First-principles data

crystal, space group, system, method, result
normal spinel MgIn2S4, -, H interstitial (H_i), r2SCAN with HSE06 band edges, trap level E_t − E_v (+/−) 2.26 eV; trap depth E_c − E_t (+/−) 0.49 eV
cubic perovskite CsCaF3, Pm-3m, "Ca-on-Cs antisite defect (Ca_Cs), in the growth that favours it most", r2SCAN with HSE06 band edges, defect formation energy at mid-gap -0.92 eV
Ba2GaGeN, P21/m, "neutral vacant Ge site (Va_Ge), Ge-rich", r2SCAN+rVV10, defect formation energy 1.98 eV
(111)-oriented full-Heusler Ni2MnSn surface, -, "top layer Mn, then Ni", r²SCAN, E_vac − E_F 3.67 eV
ZrRuAs, P-62m, "(0001) surface, ending in Zr3As over Ru3As2", r²SCAN, E_vac − E_F 4.03 eV
(101)-oriented YNiAl3 surface, Pnma, "top layer Al, then Al and Y", r²SCAN, Δz of surface Al (positive away from the slab center) -0.14 Å
Al4SiO8, C2/m, O self-interstitial (O_i), HSE, trap level E_t − E_v (+/0) 1.11 eV; trap depth E_c − E_t (+/0) 5.52 eV; trap level E_t − E_v (0/2−) 2.45 eV; trap depth E_c − E_t (0/2−) 4.18 eV
(011)-oriented Ti6Ge5 surface, Ibam, "top layer Ge, then Ge and Ti and, on the other side, top layer Ge, then Ti", r²SCAN, mean E_surf 1.69 J/m2; mean surface stress (f_xx + f_yy)/2 (tension positive) 1.2 N/m